Computed values

Formula	Symmetry	System	Functional	Remark	Result
Pd-Li compound Pd8Li	I4/mmm	on the lattice of Pd8Cu	DFT (PBEsol)	-	single-crystal elastic constant C33 226.7 GPa; single-crystal elastic constant C44 91.17 GPa; Poisson's ratio ν_H in the Hill approximation 0.340; longitudinal acoustic velocity (polycrystalline average) 4.857 km/s; polycrystalline transverse sound velocity 2.391 km/s; Debye temperature derived from elastic moduli 329.8 K
LiCoSi2O6	R3	-	CHGNet 0.3.0 (machine-learned potential)	-	cell volume per atom 8.2 Å^3/atom
vanadium palladium telluride VPd5Te	P4/mmm	+1.5% uniaxial strain along [001]	CHGNet 0.3.0 (machine-learned potential)	-	cell volume per atom 17.2 Å^3/atom
Mg-Zr-Ni compound MgZrNi4	F-43m	-	SevenNet-l3i5 (machine-learned potential)	-	bulk elastic modulus 169 GPa
sodium magnesium hydride Na2MgH4	I4/mmm	-	DFT (r2SCAN)	doubtful	m_h* (harmonic average over directions) 1.043 m0; single-crystal elastic constant C11 65.31 GPa; Poisson's ratio ν_H in the Hill approximation 0.188; polycrystalline transverse sound velocity 4.229 km/s; Debye temperature derived from elastic moduli 602.1 K
Zn3Hg2S4Se	I-4m2	-	v2-sregTM	-	m_h* (harmonic average over directions) 0.252 m0
Li-Cu-Ag-Zn compound LiCuAg3Zn4	Imm2	+0.5% biaxial strain in the (010) plane	GAM	-	density of states within about 0.2 eV of the Fermi energy 0.278 states/eV per atom; strain-induced change in total energy 0.240 meV atom⁻¹; average in-plane stress (tensile positive) 0.773 GPa
Zr-Cr-Al compound ZrCrAl6	P4/mmm	-	PET-OMat-S (machine-learned potential)	-	Hill shear modulus 83.18 GPa; Hill Young's modulus E_H 196.6 GPa; single-crystal elastic constant C11 193.2 GPa; single-crystal elastic constant C12 64.50 GPa; single-crystal elastic constant C13 50.02 GPa; single-crystal elastic constant C33 210.6 GPa